optPBE-vdW gives ordered Hf$_{0.5}$Zr$_{0.5}$Se$_{0.5}$S$_{2.5}$ (Pm, no. 6) a formation energy of -1.35 eV per atom.